{"formula": "BiSbSeTe2", "sg": "P1", "case": "neutral Te_i defect, 30-atom simulation cell, with respect to the elemental phases", "xc": "r²SCAN+rVV10", "remark": "doubtful: it includes the strain energy of another functional's geometry", "defect formation energy [eV]": 1.78}
{"formula": "gamma-CuI", "sg": "F-43m", "case": "neutral Cu vacancy, 32-atom cell, Cu-rich", "xc": "PET-OMat-S (machine-learned potential)", "defect formation energy [eV]": -0.60}
{"formula": "monoclinic HfO2", "sg": "P21/c", "case": "neutral O vacancy (3-fold site), 24-atom cell, O-rich", "xc": "DFT-PBE", "defect formation energy [eV]": 6.49}
{"formula": "intermetallic MgCu2", "sg": "Fd-3m", "case": "neutral Cu_Mg defect, 24-atom supercell, Cu-rich conditions", "xc": "PBE+D3(BJ)", "remark": "doubtful: it includes the strain energy of another functional's geometry", "defect formation energy [eV]": 0.70}